- Ti2Br5Cl (Amm2): rVV10 formation energy per atom -1.6 eV atom⁻¹
- La2Mn3ZnSi4 (P-4m2): r²SCAN (remark: doubtful: it includes the strain energy of another functional's geometry) formation energy per atom -0.6 eV atom⁻¹
- Ir3PtAl4 (R-3m): HSE06 (remark: doubtful: it includes the strain energy of another functional's geometry) formation energy per atom -1.1 eV atom⁻¹
- ordered Cd0.375Mg0.625Te (R3m): r²SCAN formation energy per atom -0.9 eV atom⁻¹
- C8H10N2Se6 (P1): r2SCAN+D3(BJ) (remark: doubtful: it includes the strain energy of another functional's geometry) formation energy per atom 0.2 eV atom⁻¹
- KBe4As2P (C2/m): r²SCAN formation energy per atom -0.3 eV atom⁻¹
- Ti4InPbN2 (P-6m2): PBEsol formation energy per atom -1.2 eV atom⁻¹
- WSn2S4Se2 (P-1), ordered P-1 structure: r2SCAN+rVV10 formation energy per atom -0.5 eV atom⁻¹
- ZrTi5Sn2O (Cm): r²SCAN formation energy per atom -0.9 eV atom⁻¹
- Ga3Al2N4P (R3m): WC (remark: doubtful: it includes the strain energy of another functional's geometry) formation energy per atom -0.8 eV atom⁻¹
- BaTaIrO6 (P312): SCAN+rVV10 formation energy per atom -2.3 eV atom⁻¹
- Pd2PtB2 (C2): PBEsol formation energy per atom -0.2 eV atom⁻¹
- chalcopyrite AgGaS2: HSE06 formation energy per atom -0.6 eV atom⁻¹ [observed: formation enthalpy = -302.8 kJ/mol (298 K, EMF)]
- Cs2ZnSi (Cmcm): PBEsol formation energy per atom 0.0 eV atom⁻¹
- MnRh (Pm-3m): MACE-MPA-0 (machine-learned potential) formation energy per atom -0.2 eV atom⁻¹
- SrCaInN (Cmcm): PBEsol formation energy per atom -0.7 eV atom⁻¹